Relaxed structures from a DFT study of SiI adsorbed on Si-terminated HfSi(210) (axes b < c < a)

They can include metastable forms and reference structures, such as a clean host or a free molecule. Learned potentials proposed many of the starting structures, and made any amorphous part.

A slab (Hf24ISi25), relaxed in rev-vdW-DF2 with the first 20 atoms held:
50
Lattice="11.48 0 0 -4.7718 9.3161 0 0 0 22.5" pbc="T T F"
Si 0.788 1.233 6
Si 4.815 4.577 6
Si -1.598 5.891 6
Si 2.429 9.235 6
Hf 9.566 1.217 6.156
Hf 3.223 2.393 6.156
Hf 7.18 5.875 6.156
Hf 0.837 7.051 6.156
Hf 6.514 2.595 6.669
Hf 0.172 3.771 6.669
Hf 4.129 7.253 6.669
Hf -2.214 8.428 6.669
Si 4.923 0.411 6.825
Si 8.95 3.754 6.825
Si 2.537 5.069 6.825
Si 6.564 8.412 6.825
Si 2.329 3.303 8.543
Si 7.395 4.618 8.543
Si -0.057 7.961 8.543
Si 5.009 9.276 8.543
Hf 0.758 1.099 8.746
Hf 4.691 4.603 8.749
Hf 2.303 9.263 8.75
Hf -1.657 5.778 8.77
Hf 4.032 1.334 9.245
Hf 9.173 2.498 9.241
Hf 1.642 6.009 9.228
Hf 6.797 7.141 9.243
Si 4.065 7.177 9.348
Si 6.453 2.517 9.355
Si 0.08 3.783 9.357
Si -2.31 8.428 9.424
Si -0.217 2.026 11.129
Hf 2.253 3.295 11.186
Hf 7.385 4.517 11.186
Hf -0.131 7.976 11.197
Hf 4.959 9.152 11.18
Si 4.968 3.305 11.35
Si -2.538 6.744 11.389
Si 2.564 7.963 11.354
Hf 6.74 1.216 11.62
Hf 4.347 5.885 11.622
Hf -0.814 4.71 11.693
Hf 1.541 0.156 11.818
Si 4.04 1.162 12.038
Si 1.609 5.854 12.042
Si 6.646 7.152 12.032
Si 9.022 2.512 12.066
Si 0.654 2.963 13.254
I 0.611 0.555 14.595

A slab (Hf24ISi25), relaxed in rev-vdW-DF2 with the first 20 atoms held:
50
Lattice="11.48 0 0 -4.7718 9.3161 0 0 0 22.5" pbc="T T F"
Si 0.788 1.233 6
Si 4.815 4.577 6
Si -1.598 5.891 6
Si 2.429 9.235 6
Hf 9.566 1.217 6.156
Hf 3.223 2.393 6.156
Hf 7.18 5.875 6.156
Hf 0.837 7.051 6.156
Hf 6.514 2.595 6.669
Hf 0.172 3.771 6.669
Hf 4.129 7.253 6.669
Hf -2.214 8.428 6.669
Si 4.923 0.411 6.825
Si 8.95 3.754 6.825
Si 2.537 5.069 6.825
Si 6.564 8.412 6.825
Si 2.329 3.303 8.543
Si 7.395 4.618 8.543
Si -0.057 7.961 8.543
Si 5.009 9.276 8.543
Hf 4.683 4.626 8.746
Hf 2.303 9.264 8.737
Hf 0.731 1.117 8.756
Hf -1.649 5.773 8.757
Hf 4.024 1.331 9.208
Hf 1.64 5.998 9.215
Hf 6.787 7.154 9.238
Si 6.458 2.522 9.348
Hf 9.182 2.486 9.266
Si -2.322 8.426 9.344
Si 0.078 3.762 9.367
Si 4.071 7.174 9.408
Si 4.969 3.267 11.192
Hf 7.345 4.604 11.197
Hf -0.154 8.009 11.161
Hf 4.972 9.223 11.192
Hf 2.253 3.345 11.266
Si -2.543 6.777 11.348
Si -0.15 2.101 11.371
Si 2.572 7.933 11.355
Hf 1.583 0.111 11.616
Hf 6.723 1.169 11.607
Hf -0.854 4.738 11.637
Hf 4.365 5.839 11.766
Si 3.995 1.182 12.028
Si 1.487 5.906 11.954
Si 6.631 7.266 12.041
Si 8.99 2.536 12.064
Si 6.663 3.221 13.297
I 3.445 4.407 14.139

A slab (Hf24ISi25), relaxed in rev-vdW-DF2 with the first 20 atoms held:
50
Lattice="11.48 0 0 -4.7718 9.3161 0 0 0 22.5" pbc="T T F"
Si 0.788 1.233 6
Si 4.815 4.577 6
Si -1.598 5.891 6
Si 2.429 9.235 6
Hf 9.566 1.217 6.156
Hf 3.223 2.393 6.156
Hf 7.18 5.875 6.156
Hf 0.837 7.051 6.156
Hf 6.514 2.595 6.669
Hf 0.172 3.771 6.669
Hf 4.129 7.253 6.669
Hf -2.214 8.428 6.669
Si 4.923 0.411 6.825
Si 8.95 3.754 6.825
Si 2.537 5.069 6.825
Si 6.564 8.412 6.825
Si 2.329 3.303 8.543
Si 7.395 4.618 8.543
Si -0.057 7.961 8.543
Si 5.009 9.276 8.543
Hf 4.691 4.612 8.749
Hf 0.738 1.105 8.76
Hf -1.636 5.763 8.763
Hf 2.303 9.271 8.753
Hf 4.024 1.351 9.223
Hf 9.184 2.488 9.244
Hf 6.791 7.143 9.243
Hf 1.642 5.994 9.262
Si -2.304 8.416 9.345
Si 6.457 2.524 9.357
Si 0.082 3.759 9.392
Si 4.064 7.182 9.352
Hf 2.268 3.294 11.168
Hf 7.387 4.526 11.187
Hf -0.158 8 11.201
Hf 4.993 9.186 11.181
Si -0.142 2.073 11.348
Si 4.967 3.319 11.346
Si -2.539 6.733 11.304
Si 2.577 7.962 11.324
Hf 1.603 0.095 11.625
Hf 6.748 1.225 11.626
Hf 4.423 5.902 11.611
Hf -0.782 4.758 11.767
Si 3.996 1.205 12.041
Si 9.037 2.513 12.037
Si 1.765 5.75 12.125
Si 6.69 7.21 12.067
Si 0.419 6.999 13.64
I -0.964 4.908 14.636

A slab (Hf24ISi25), relaxed in rev-vdW-DF2 with the first 20 atoms held:
50
Lattice="11.48 0 0 -4.7718 9.3161 0 0 0 22.5" pbc="T T F"
Si 0.788 1.233 6
Si 4.815 4.577 6
Si -1.598 5.891 6
Si 2.429 9.235 6
Hf 9.566 1.217 6.156
Hf 3.223 2.393 6.156
Hf 7.18 5.875 6.156
Hf 0.837 7.051 6.156
Hf 6.514 2.595 6.669
Hf 0.172 3.771 6.669
Hf 4.129 7.253 6.669
Hf -2.214 8.428 6.669
Si 4.923 0.411 6.825
Si 8.95 3.754 6.825
Si 2.537 5.069 6.825
Si 6.564 8.412 6.825
Si 2.329 3.303 8.543
Si 7.395 4.618 8.543
Si -0.057 7.961 8.543
Si 5.009 9.276 8.543
Hf -1.652 5.776 8.745
Hf 0.738 1.114 8.756
Hf 4.691 4.606 8.761
Hf 2.306 9.286 8.767
Hf 4.03 1.349 9.244
Hf 9.179 2.494 9.234
Hf 1.635 5.99 9.204
Hf 6.802 7.135 9.247
Si 0.071 3.765 9.341
Si -2.313 8.428 9.345
Si 6.46 2.53 9.406
Si 4.08 7.162 9.39
Hf 2.243 3.36 11.173
Hf 7.371 4.559 11.193
Hf -0.163 8.011 11.179
Si 2.52 7.968 11.205
Hf 5.018 9.188 11.188
Si -2.527 6.751 11.331
Si -0.145 2.096 11.35
Si 4.955 3.349 11.373
Hf 1.598 0.102 11.632
Hf -0.806 4.755 11.61
Hf 6.75 1.21 11.735
Hf 4.348 5.951 11.798
Si 9.044 2.598 12.013
Si 1.546 5.861 11.981
Si 3.98 1.225 12.069
Si 6.718 7.203 12.06
Si 3.525 8.798 13.308
I 3.798 6.302 14.652

A slab (Hf24ISi25), relaxed in rev-vdW-DF2 with the first 20 atoms held:
50
Lattice="11.48 0 0 -4.7718 9.3161 0 0 0 22.5" pbc="T T F"
Si 0.788 1.233 6
Si 4.815 4.577 6
Si -1.598 5.891 6
Si 2.429 9.235 6
Hf 9.566 1.217 6.156
Hf 3.223 2.393 6.156
Hf 7.18 5.875 6.156
Hf 0.837 7.051 6.156
Hf 6.514 2.595 6.669
Hf 0.172 3.771 6.669
Hf 4.129 7.253 6.669
Hf -2.214 8.428 6.669
Si 4.923 0.411 6.825
Si 8.95 3.754 6.825
Si 2.537 5.069 6.825
Si 6.564 8.412 6.825
Si 2.329 3.303 8.543
Si 7.395 4.618 8.543
Si -0.057 7.961 8.543
Si 5.009 9.276 8.543
Hf 4.685 4.608 8.743
Hf 0.743 1.108 8.768
Hf -1.64 5.756 8.762
Hf 2.302 9.273 8.76
Hf 4.028 1.335 9.247
Hf 9.187 2.488 9.246
Hf 1.635 5.997 9.247
Hf 6.796 7.144 9.236
Si 4.07 7.177 9.341
Si 6.457 2.519 9.361
Si 0.088 3.763 9.396
Si -2.301 8.415 9.35
Hf 2.272 3.341 11.187
Hf 7.387 4.542 11.188
Hf -0.124 8.011 11.183
Hf 5.033 9.148 11.166
Si -0.083 2.069 11.343
Si 4.963 3.324 11.323
Si -2.519 6.757 11.302
Si 2.588 7.991 11.358
Hf 1.617 0.081 11.635
Hf 4.375 5.906 11.617
Hf 6.744 1.249 11.651
Hf -0.809 4.744 11.793
Si 9.123 2.371 12.028
Si 1.648 5.861 12.037
Si 6.68 7.205 12.046
Si 4.008 1.202 12.076
Si 8.249 3.867 13.589
I -0.929 4.823 14.688
